Computed values

According to DD-PBE0 on HSE06 geometries, a silicon-on-carbon antisite defect neighboring nitrogen on the carbon site (Si_{C}–N_{C}) in 4H-silicon carbide (4H polytype, charge 0, spin 1/2, on the hexagonal site of C and the quasi-cubic site of C, about Cs symmetry) (remark: this charge is never the stable one) has a total carbon spin population of 0.26 electrons, a total nitrogen spin population of 0.06 electrons and a total silicon spin population of 0.69 electrons.